With GFN1-xTB (tight binding), we obtain for WS2 (tungsten disulfide) (P63/mmc, no. 194) (biaxially strained by +0.8% in the (0001) plane) a theoretical direct band gap of 2.018 eV. Experimentally, unstrained WS2 (P63/mmc) has a smallest direct gap of 2.0 eV (300 K, A exciton transition energy, exciton binding not added).

Calculations on K2CuSbCl6 (Fm-3m) with HSEsol yield a theoretical direct band gap of 2.904 eV.

Calculations on defect chalcopyrite zinc gallium selenide (sheared by +0.75% between the [110] and [001] axes) with SCAN yield a theoretical direct band gap of 1.936 eV. As measured, unstrained ZnGa2Se4 (defect chalcopyrite, I-4) has a band gap of 2.2 eV (298 K, approximate).

Calculations on Ge3Se3SnTe (Pm, no. 6) (biaxially strained by +0.8% in the (001) plane) with DFT (LDA) yield a theoretical direct band gap of 0.476 eV.